First-principles data

bare tetragonal W$_{2}$N(001), of the β-Mo$_{2}$N type, ordered monolayer of the thiol C10H5F17S (R-SH → RS* + ½ H2, R = 1H,1H,2H,2H-perfluorodecyl), molecular coverage 3.64 nm⁻², 2 per periodic cell | rev-vdW-DF2 | no. of gauche bonds in tails: 2 per cell | average number of bonds between adsorbate and surface, N$_{b}$: 3 per molecule | average length of the bonds between the molecule's sulfur and surface tungsten: 2.71 Å
bare Re(0001) surface, ordered monolayer of the carboxylic acid C19H38O2 (R-COOH → RCOO* + ½ H2, R = octadecyl), molecular coverage 4.36 nm⁻², 2 per periodic cell | rev-vdW-DF2 | no. of gauche bonds in tails: 0 per cell | average number of bonds between adsorbate and surface, N$_{b}$: 2 per molecule | average length of the bonds between the molecule's oxygen and surface rhenium: 2.14 Å
bare tetragonal SrTiO3(001), TiO2-ended, ordered monolayer of the alcohol C4H10O (R-OH → RO* + H*, R = butyl, H* on a surface anion), molecular coverage 4.95 nm⁻², 3 per periodic cell | rev-vdW-DF2 (remark: protons moved, so the layer isn't quite the equation's product) | no. of gauche bonds in tails: 0 per cell | average number of bonds between adsorbate and surface, N$_{b}$: 1 per molecule | average length of the bonds between the molecule's oxygen and surface titanium: 1.97 Å
bare Ta(110) surface, ordered monolayer of the phosphonic acid C8H19O3P (R-PO(OH)2 → RPO3* + H2, R = octyl), molecular coverage 5.21 nm⁻², 2 per periodic cell | rev-vdW-DF2 | no. of gauche bonds in tails: 0 per cell | average number of bonds between adsorbate and surface, N$_{b}$: 5 per molecule | average length of the bonds between the molecule's oxygen and surface tantalum: 2.26 Å
bare SnO$_{2}$(110) in the rutile structure, ordered monolayer of the thiol C10H5F17S (R-SH → RS* + H*, R = 1H,1H,2H,2H-perfluorodecyl, H* on a surface anion), molecular coverage 3.11 nm⁻², 2 per periodic cell | rev-vdW-DF2 (remark: sensitive to the slab's thickness) | no. of gauche bonds in tails: 0 per cell | average number of bonds between adsorbate and surface, N$_{b}$: 1 per molecule | average length of the bonds between the molecule's sulfur and surface tin: 2.51 Å
bare Al(111) surface, ordered monolayer of the carboxylic acid C11H5F17O2 (R-COOH → RCOO* + ½ H2, R = 1H,1H,2H,2H-perfluorodecyl), molecular coverage 2.9 nm⁻², 1 per periodic cell | rev-vdW-DF2 | no. of gauche bonds in tails: 0 per cell | average number of bonds between adsorbate and surface, N$_{b}$: 2 per molecule | average length of the bonds between the molecule's oxygen and surface aluminum: 1.92 Å
bare wurtzite ZnO(10-10), ordered monolayer of the thiol C11H24S (R-SH → RS* + H*, R = undecyl, H* on a surface anion), 4.47 molecules per nm², 3 per cell | rev-vdW-DF2 | no. of gauche bonds in tails: 0 per cell | average number of bonds between adsorbate and surface, N$_{b}$: 1.67 per molecule | average length of the bonds between the molecule's sulfur and surface zinc: 2.41 Å
bare Au(111), ordered monolayer of the sulfonic acid C8H18O3S (R-SO3H → RSO3* + ½ H2, R = octyl), 3.92 molecules per nm², 2 per cell | rev-vdW-DF2 (remark: without the herringbone reconstruction) | no. of gauche bonds in tails: 0 per cell | average number of bonds between adsorbate and surface, N$_{b}$: 2 per molecule | average length of the bonds between the molecule's oxygen and surface gold: 2.30 Å
bare Ni(111), ordered monolayer of the amine C18H39N (R-NH2 → RNH2*, R = octadecyl), 3.85 molecules per nm², 1 per cell | rev-vdW-DF2 | no. of gauche bonds in tails: 0 per cell | average number of bonds between adsorbate and surface, N$_{b}$: 1 per molecule | N(molecule)–Ni(surface) bond length: 2.06 Å
bare TiN(100), ordered monolayer of the phosphonic acid C11H26NO3P (R-PO(OH)2 → RPO3H* + ½ H2, R = 11-aminoundecyl), 3.74 molecules per nm², 1 per cell | rev-vdW-DF2 | no. of gauche bonds in tails: 0 per cell | average number of bonds between adsorbate and surface, N$_{b}$: 2 per molecule | average length of the bonds between the molecule's oxygen and surface titanium: 2.07 Å
bare Mo(110) surface, ordered monolayer of the carboxylic acid C12H25NO2 (R-COOH → RCOO* + ½ H2, R = 11-aminoundecyl), molecular coverage 4.77 nm⁻², 1 per periodic cell | rev-vdW-DF2 (remark: a carboxylate has bent over, and binds through its carbon too) | no. of gauche bonds in tails: 0 per cell | average number of bonds between adsorbate and surface, N$_{b}$: 6 per molecule | average length of the bonds between the molecule's oxygen and surface molybdenum: 2.17 Å | average length of the bonds between the molecule's carbon and surface molybdenum: 2.46 Å
bare Ru(10$\bar{1}$0) surface, ordered monolayer of the carboxylic acid C13H26O2 (R-COOH → RCOO* + ½ H2, R = dodecyl), molecular coverage 4.36 nm⁻², 1 per periodic cell | rev-vdW-DF2 | no. of gauche bonds in tails: 0 per cell | average number of bonds between adsorbate and surface, N$_{b}$: 2 per molecule | average length of the bonds between the molecule's oxygen and surface ruthenium: 2.06 Å
bare TiC(100), ordered monolayer of the carboxylic acid C9H18O2 (R-COOH → RCOO* + ½ H2, R = octyl), 3.57 molecules per nm², 1 per cell | rev-vdW-DF2 | no. of gauche bonds in tails: 0 per cell | average number of bonds between adsorbate and surface, N$_{b}$: 2 per molecule | average length of the bonds between the molecule's oxygen and surface titanium: 2.06 Å
bare Ir(111) surface, ordered monolayer of the phosphonic acid C10H6F17O3P (R-PO(OH)2 → RPO3H* + ½ H2, R = 1H,1H,2H,2H-perfluorodecyl), molecular coverage 2.24 nm⁻², 1 per periodic cell | rev-vdW-DF2 | no. of gauche bonds in tails: 0 per cell | average number of bonds between adsorbate and surface, N$_{b}$: 2 per molecule | average length of the bonds between the molecule's oxygen and surface iridium: 2.12 Å
adsorbate-free monoclinic WO$_{3}$(001) surface, ordered monolayer of the carboxylic acid C7H5F9O2 (R-COOH → RCOO* + H*, R = 1H,1H,2H,2H-perfluorohexyl, H* on a surface anion), molecular coverage 1.84 nm⁻², 1 per periodic cell | rev-vdW-DF2 (remark: protons moved, so the layer isn't quite the equation's product) | no. of gauche bonds in tails: 0 per cell | average number of bonds between adsorbate and surface, N$_{b}$: 1 per molecule | O(molecule)–W(surface) bond length: 2.24 Å
bare Pt(111), ordered monolayer of the sulfonic acid C12H26O3S (R-SO3H → RSO3* + ½ H2, R = dodecyl), 3.75 molecules per nm², 1 per cell | rev-vdW-DF2 | no. of gauche bonds in tails: 0 per cell | average number of bonds between adsorbate and surface, N$_{b}$: 2 per molecule | average length of the bonds between the molecule's oxygen and surface platinum: 2.14 Å
bare AlN(10-10), ordered monolayer of the amine C10H6F17N (R-NH2 → RNH2*, R = 1H,1H,2H,2H-perfluorodecyl), 3.24 molecules per nm², 1 per cell | rev-vdW-DF2 (remark: protons moved, so the layer isn't quite the equation's product) | no. of gauche bonds in tails: 0 per cell | average number of bonds between adsorbate and surface, N$_{b}$: 2 per molecule | average length of the bonds between the molecule's nitrogen and surface aluminum: 2.08 Å
bare (110)-oriented NiAl surface, ordered monolayer of the thiol C6H5F9S (R-SH → RS* + ½ H2, R = 1H,1H,2H,2H-perfluorohexyl), molecular coverage 2.89 nm⁻², 1 per periodic cell | rev-vdW-DF2 | no. of gauche bonds in tails: 0 per cell | average number of bonds between adsorbate and surface, N$_{b}$: 3 per molecule | average length of the bonds between the molecule's sulfur and surface nickel: 2.28 Å | S(molecule)–Al(surface) bond length: 2.63 Å
bare (10$\bar{1}$0)-oriented GaN surface, ordered monolayer of the carboxylic acid C9H18O2 (R-COOH → RCOO* + H*, R = octyl, H* on a surface anion), molecular coverage 3.04 nm⁻², 1 per periodic cell | rev-vdW-DF2 | no. of gauche bonds in tails: 0 per cell | average number of bonds between adsorbate and surface, N$_{b}$: 2 per molecule | average length of the bonds between the molecule's oxygen and surface gallium: 2.00 Å
bare GeO$_{2}$(110) in the rutile structure, ordered monolayer of the alcohol C10H5F17O (R-OH → RO* + H*, R = 1H,1H,2H,2H-perfluorodecyl, H* on a surface anion), molecular coverage 2.8 nm⁻², 1 per periodic cell | rev-vdW-DF2 (remark: sensitive to the slab's thickness) | no. of gauche bonds in tails: 0 per cell | average number of bonds between adsorbate and surface, N$_{b}$: 1 per molecule | O(molecule)–Ge(surface) bond length: 1.87 Å
bare WC(0001), ending in W, ordered monolayer of the phosphonic acid C8H19O3P (R-PO(OH)2 → RPO3H* + ½ H2, R = octyl), molecular coverage 3.42 nm⁻², 1 per periodic cell | rev-vdW-DF2 | no. of gauche bonds in tails: 0 per cell | average number of bonds between adsorbate and surface, N$_{b}$: 3 per molecule | average length of the bonds between the molecule's oxygen and surface tungsten: 2.28 Å
Ge(111), with one H on each top Ge atom, ordered monolayer of the alkene C14H28 (Ge-H* + R-CH=CH2 → Ge-CH2CH2R*, R = dodecyl), 4.81 molecules per nm², 2 per cell | rev-vdW-DF2 | no. of gauche bonds in tails: 0 per cell | average number of bonds between adsorbate and surface, N$_{b}$: 1 per molecule | average length of the bonds between the molecule's carbon and surface germanium: 2.01 Å
bare Ag(111), ordered monolayer of the phosphonic acid C4H11O3P (R-PO(OH)2 → RPO3* + H2, R = butyl), 3.97 molecules per nm², 2 per cell | rev-vdW-DF2 | no. of gauche bonds in tails: 0 per cell | average number of bonds between adsorbate and surface, N$_{b}$: 5 per molecule | average length of the bonds between the molecule's oxygen and surface silver: 2.32 Å